Computed values

| Compound | Space group | Case | Method | Remark | Result | experiment |
|---|---|---|---|---|---|---|
| Fe4Pd4Ni | I4/mmm | (001) surface, 7.2 Å film | DFT-PBEsol | - | work function 4.67 eV | - |
| Cu<sub>2</sub>Pt<sub>3</sub> | P4/m, #83 | neutral v<sub>Pt</sub> (next to 6 Cu and 6 Pt), 30-atom cell, Pt-rich growth conditions | PET-MAD-S 1.6 (machine-learned potential) | - | defect formation energy 1.36 eV | - |
| V2WMoSi8 | P2/m | Bi substituting for Si (next to 1 Mo, 5 Si, 2 V and 2 W), 1 in 16 | DFT-PBEsol | - | density of states within about 0.4 eV of the Fermi level 0.309 states/eV per atom | - |
| Ni<sub>2</sub>ScZr<sub>2</sub> | P4/mbm, #127 | (100)-oriented surface, 10.9 Å slab | HSE12s | - | theoretical band gap 0.00 eV | - |
| Al<sub>2</sub>GeS | I-42d, #122 | - | DFT-PBEsol | - | mean electron mass 0.31 m_e | - |
| ZnSe | R3m | Al substituting for Zn (site 1 of 3), 1 in 12 | PET-OMat-S (machine-learned potential) | - | substitution energy 0.60 eV | - |
| CuFeZr<sub>3</sub> | C2/m, #12 | (110)-oriented surface, 9.1 Å slab | DFT-HSE06 | - | theoretical band gap 0.00 eV | - |
| Ni6SbTe2 | I4mm | (100) surface, 5.6 Å film | DFT-r2SCAN | - | theoretical band gap 0.00 eV | - |
| Ca<sub>2</sub>MgSe<sub>3</sub> | Immm, #71 | - | DFT-HSE06 | - | theoretical band gap 3.22 eV | - |
| Co3Cu4 | R3m | Au substituting for Cu (site 3 of 4), 25% Au | WC | - | density of states within about 0.4 eV of the Fermi level 0.763 states/eV per atom; spin polarisation near the Fermi level -57.17 %; net spin moment of the cell 4.83 μB; largest spin moment on one atom 1.621 μB | - |
| Cd4SnS4Se | R3m | (11-20) surface, 3.9 Å film | DFT (LDA) | - | electron affinity 3.94 eV | - |
| Ca<sub>2</sub>MgS<sub>3</sub> | P-3m1, #164 | Zn<sub>Mg</sub>, substituted fraction x = 1/4 | MACE-MPA-0 (machine-learned potential) | - | substitution energy 2.00 eV | - |
| MgS<sub>2</sub>Zn | P3m1, #156 | (11-20)-oriented surface, 3.9 Å slab | DFT-r2SCAN | - | ionization energy 6.76 eV | - |
| FeH<sub>6</sub>MgRb<sub>2</sub> | P-3m1, #164 | - | HSE12s | - | theoretical smallest direct gap 4.417 eV | - |
| AlCr<sub>2</sub>Mn<sub>3</sub> | P4/mmm, #123 | (110)-oriented surface, 7.9 Å slab | PBEsol+DMFT | - | largest lasting moment of a d shell in the paramagnet 2.703 μB; largest instantaneous moment of a d shell 3.135 μB | - |
| CrPd3 | Pm-3m | - | r²SCAN-L | - | net moment 0.74 μB/atom | - |
| HfWTi2O8 | Cmmm | - | SG4 | - | density of states within about 0.4 eV of the Fermi level 0.539 states/eV per atom | - |
| MnNa<sub>2</sub>Se<sub>4</sub>Sn | I-4, #82 | neutral v<sub>Na</sub> (site 1 of 2), supercell size: 32 atoms, reference: pure elements | DFT-HSE06 | doubtful: it includes the strain energy of another functional's geometry | defect formation energy 3.19 eV | - |
| AlAs<sub>2</sub>In | P3m1, #156 | (11-20)-oriented surface, 8.3 Å slab | DFT-PBEsol | - | electron affinity 3.89 eV | - |
| K2CuVS4 | Fddd | (100) surface, 4.0 Å film | DFT-PBEsol | - | largest spin moment on one atom 2.100 μB | - |
| Ir4SnP11 | P1 | far pair | PET-OMAD-S (machine-learned potential) | - | interaction energy of the pair (negative for attraction) -0.256 eV | - |
| Fe<sub>2</sub>Ge | I4/mmm, #139 | (001)-oriented surface, 11.6 Å slab | DFT-HSE06 | - | net moment 1.92 μB/atom | - |
| BeO | P42/mnm | - | DFT-PBEsol | - | onset of strong absorption (10 per μm) 7.876 eV; reflectance at 589 nm 7.441 %; refractive index at 589 nm 1.750; extinction coefficient at 589 nm 0.000; refractive index at 193 nm 1.948; extinction coefficient at 193 nm 0.000 | BeO (P63mc): refractive index = 1.724 (at 589 nm) |
| LuNbO<sub>8</sub>Si<sub>2</sub> | I-4, #82 | neutral v<sub>Nb</sub>, supercell size: 48 atoms, reference: pure elements | DFT-PBEsol | - | defect formation energy 16.72 eV | - |